First-principles data

optPBE-vdW gives PdNb₃ in Pm3̄n a frequency of the lowest Γ-point optical mode (negative values denote imaginary frequencies) of 75.11 cm⁻¹.

DFT (PBEsol) gives Li₉NSe₃ in Pm3̄m (on the lattice of Li9NS3) a frequency of the lowest Γ-point optical mode (negative values denote imaginary frequencies) of 140.4 cm⁻¹.

HSE06 hybrid DFT gives FrK2TaO4 in I-42m a frequency of the lowest Γ-point optical mode (negative values denote imaginary frequencies) of 46.11 cm⁻¹.

DFT (PBEsol) predicts that In₂AuAg in P3̄m1 has a frequency of the lowest Γ-point optical mode (negative values denote imaginary frequencies) of 78.51 cm⁻¹.

DFT (PBEsol) gives BaNa₄P₂ in R3̄m (on the lattice of Na4RaP2) a frequency of the lowest Γ-point optical mode (negative values denote imaginary frequencies) of 60.93 cm⁻¹.

r2SCAN meta-GGA gives Mo₇Ti in P4/mmm (-3% biaxial strain in the (001) plane) a frequency of the lowest Γ-point optical mode (negative values denote imaginary frequencies) of 158.1 cm⁻¹.

SevenNet-l3i5 (machine-learned potential) gives AlVO4 in C2/m a frequency of the lowest Γ-point optical mode (negative values denote imaginary frequencies) of 97.62 cm⁻¹.

HSE06 hybrid DFT gives BaNi2P2 in I4/mmm (remark: doubtful: it relaxed to a cell whose proportions differ from the given one's by over 8%) a frequency of the lowest Γ-point optical mode (negative values denote imaginary frequencies) of -82.47 cm⁻¹.

r2SCAN meta-GGA predicts that BaHfBi2 in R-3m (+2% biaxial strain in the (0001) plane, other dimensions held) has a frequency of the lowest Γ-point optical mode (negative values denote imaginary frequencies) of 64.96 cm⁻¹.

DFT (PBEsol) gives AlB2As3 in Imm2 a frequency of the lowest Γ-point optical mode (negative values denote imaginary frequencies) of 101.8 cm⁻¹, an average lattice thermal conductivity at 300 K of 93.74 W m-1 K-1 and a lattice thermal conductivity (κ_xx + κ_yy + κ_zz)/3 at 300 K with one isotope per element of 94.81 W m-1 K-1.

DFT (PBEsol) predicts that Mg5S3Se2 in Cm (+1.2% biaxial strain in the (001) plane) has a frequency of the lowest Γ-point optical mode (negative values denote imaginary frequencies) of 65.63 cm⁻¹, an average high-frequency dielectric constant of 4.415 and a n_avg (long-wavelength limit, mean over directions) of 2.101.

vdW-DF3-opt1 gives Pb₂ZnMgAs₄ in I4̄ a frequency of the lowest Γ-point optical mode (negative values denote imaginary frequencies) of 41.31 cm⁻¹.

r2SCAN meta-GGA gives FeVP in P6₃/mmc a frequency of the lowest Γ-point optical mode (negative values denote imaginary frequencies) of -148.8 cm⁻¹.

DFT (PBEsol) predicts that Ag2CuSn in Pmmm has a frequency of the lowest Γ-point optical mode (negative values denote imaginary frequencies) of 74.04 cm⁻¹.

r2SCAN+D3(BJ) predicts that YLuO₃ in P2₁/m (on the lattice of LaYO3) has a frequency of the lowest Γ-point optical mode (negative values denote imaginary frequencies) of -55.14 cm⁻¹, an average high-frequency dielectric constant of 3.303 and a n_avg (long-wavelength limit, mean over directions) of 1.817.

HSE06 hybrid DFT gives Ti2N in P-3m1 a frequency of the lowest Γ-point optical mode (negative values denote imaginary frequencies) of 206.0 cm⁻¹.

r2SCAN meta-GGA gives Ca₂MgSbBi in Cmc2₁ a frequency of the lowest Γ-point optical mode (negative values denote imaginary frequencies) of 48.89 cm⁻¹, an average lattice thermal conductivity at 300 K of 1.211 W m-1 K-1 and a lattice thermal conductivity (κ_xx + κ_yy + κ_zz)/3 at 300 K with one isotope per element of 1.223 W m-1 K-1.

r2SCAN meta-GGA gives In₂CdGeSbAs₃ in Cm a frequency of the lowest Γ-point optical mode (negative values denote imaginary frequencies) of 45.42 cm⁻¹.

optB88-vdW gives TaCo2Al in Fm-3m (-2.25% biaxial strain in the (001) plane) a frequency of the lowest Γ-point optical mode (negative values denote imaginary frequencies) of 181.0 cm⁻¹.

DFT (PBEsol) gives Al₂ZnSc₃ in P4/mmm (-3% biaxial strain in the (110) plane) a frequency of the lowest Γ-point optical mode (negative values denote imaginary frequencies) of 127.9 cm⁻¹.

HSE06 hybrid DFT predicts that BiLa₂O₂ in I4/mmm (+3.38% shear strain between [001] and [100]) has a frequency of the lowest Γ-point optical mode (negative values denote imaginary frequencies) of 54.84 cm⁻¹.

HSE06 hybrid DFT predicts that AlB₂ in P6/mmm (+0.5% uniaxial strain along [0001]) has a frequency of the lowest Γ-point optical mode (negative values denote imaginary frequencies) of 295.5 cm⁻¹.

HSE06 hybrid DFT predicts that AlGaO₂ in R3̄m (+2.4% uniaxial strain along [1-100], other dimensions held) has a frequency of the lowest Γ-point optical mode (negative values denote imaginary frequencies) of 115.0 cm⁻¹.

HISS predicts that Cd₅MgS₂Te₄ in P3m1 (at 3 GPa) has a frequency of the lowest Γ-point optical mode (negative values denote imaginary frequencies) of 18.75 cm⁻¹.